Calculated properties

According to r2SCAN+U+rVV10, FrCoCl$_3$ (P6$_3$/mmc, No. 194) has a site-averaged Co spin moment (incl. induced contributions) of 3 μB. At the r²SCAN level, CaLa$_2$IrO$_6$ (P2$_1$/c, No. 14) shows a site-averaged Ir spin moment (incl. induced contributions) of 1 μB. According to r2SCAN+U+rVV10, Mn(OH)Cl (Pnma, No. 62) has a site-averaged Mn spin moment (incl. induced contributions) of 5 μB. At the r²SCAN level, Fe$_2$AlGe (P4/mmm, No. 123) shows a site-averaged Fe spin moment (incl. induced contributions) of 1.68 μB. According to r2SCAN+U, Ca$_2$VO$_4$ (I$\bar{4}$2d, No. 122) has a site-averaged V spin moment (incl. induced contributions) of 1 μB. According to r²SCAN, Sr$_2$FeAlO$_6$ (P4/mmm, No. 123) has a site-averaged Fe spin moment (incl. induced contributions) of 3.72 μB. According to r²SCAN, RbCrVS$_3$ (P2$_1$/m, No. 11) has a site-averaged Cr spin moment (incl. induced contributions) of 3.26 μB and a site-averaged V spin moment (incl. induced contributions) of 1.57 μB. According to r2SCAN+U, KVO(PO4) (P212121) has a site-averaged V spin moment (incl. induced contributions) of 1 μB. At the r²SCAN level, SrPdRuO$_6$ (P312, No. 149) shows a site-averaged Ru spin moment (incl. induced contributions) of 1.98 μB. At the r2SCAN+U level, Rb$_2$MnF$_5$ (P4/mmm, No. 123) shows a site-averaged Mn spin moment (incl. induced contributions) of 4 μB. At the r²SCAN level, AlVO$_3$ (P2$_1$/m, No. 11) shows a site-averaged V spin moment (incl. induced contributions) of 1.9 μB. At the r2SCAN+U level, Ag$_3$Cr(PO$_4$)$_2$ (C2/m, No. 12) shows a site-averaged Cr spin moment (incl. induced contributions) of 3 μB.